First-principles data

* slab of Si(110) whose top-layer atoms are each capped with one H, etch step (*Si)(*SiH)2SiH + HF(g) + H2O(g) → (*Si)(*SiH)SiHF + *SiH2 + H2O(g) (HF breaking the Si-Si chain bond, with H2O as the proton's relay), in-plane cell area of 1.25 nm²: HSE06-D3(BJ)//r²SCAN+rVV10 with a CCSD(T) cluster correction (remark: r2SCAN+rVV10 missed its lab check on barriers; a lower path may exist) activation energy from the adsorbed state 2.45 eV, ΔETS vs. isolated reactants 1.88 eV, reverse barrier height measured from the adsorbed product state 2.24 eV
* amorphous SiO2 with 4.1 OH per nm², reaction O-H* + (O)2GaEt* → (O)3Ga* + C2H6 (later ligand exchange; following O-H* + GaEt3 → O-GaEt2* + C2H6 and then O-H* + O-GaEt2* → (O)2GaEt* + C2H6; the grafted Ga is bonded to two O of the surface), 1.45 nm² cell: ωB97M-V//r²SCAN+rVV10 (remark: r2SCAN+rVV10 missed its lab check on barriers; may be largely strain; one patch of a glass that a learned potential made) Ea 2.02 eV, activation energy of the reverse reaction starting from the adsorbed products 1.32 eV